Computed values

Task: estimate the r2SCAN meta-GGA result for a (311) slab of monoclinic CaGe(PO$_{4}$)$_{2}$ (#15) (O-terminated, with a half-occupied layer of O and O beneath, from the bulk band edges).
Answer: ionization energy 8.63 eV

Q: What does HSE06 hybrid DFT give for a (010) slab of orthorhombic YWB$_{4}$ (#55) (B-terminated, with B and Y beneath, from the bulk band edges)?
A: The ionization energy is 4.59 eV.

Q: What does r2SCAN meta-GGA give for a (10$\bar{1}$1) slab of rhombohedral ordered MgSe$_{0.5}$S$_{0.5}$ (#166) (terminated by a half-occupied layer of Se, with Mg beneath, from the bulk band edges)?
A: The ionization energy is 5.93 eV.

Task: estimate the r2SCAN+rVV10 result for a (011) slab of orthorhombic CuInTeS (#24) (Cu-terminated, with S beneath, from the bulk band edges).
Answer: ionization energy 5.02 eV